DFT results

GaAlNP (Pmc2₁, orthorhombic) by SevenNet-l3i5 (machine-learned potential) → volume 15 Å³/atom
Mo₃ReS₈ (molybdenum rhenium sulfide) (Imm2, orthorhombic), +0.75% strain applied along the [100] axis by PBE+D3(BJ) → volume 17 Å³/atom